Simulation summary

Within HISS, a near-interface N vacancy with incorporated O in the Si₃N₄/Si(001) stack (0.1 Å from interface 1 on the Si side) (remark: one site in one model; not checked against measurements) is found to have a binding energy (positive if bound) relative to a free O atom (charge +1 before and after) of 8.53 eV, a binding energy (positive if bound) relative to a free O atom (charge 0 before and after) of 8.35 eV, a binding energy (positive if bound) relative to a free O atom (charge -1 before and after) of 7.93 eV, a binding energy (positive if bound) relative to a free O atom (Fermi level at the VBM of Si) of 8.53 eV, a binding energy (positive if bound) relative to a free O atom (Fermi level at mid-gap of Si) of 8.36 eV and a binding energy (positive if bound) relative to a free O atom (Fermi level at the CBM of Si) of 8.11 eV.
The band of the bend of GeH bonded to three Ge (2 modes per cell) at the reacting site before the step PH3(g) → PH2* + H* (at two bonded surface atoms (bare Ge and bare Ge)) on otherwise H-covered Ge(110) (1.4 nm² cell) was studied in PBEsol (remark: not checked against measurements), where its infrared intensity (per cell, field normal to the surface) equals 1.2 km/mol.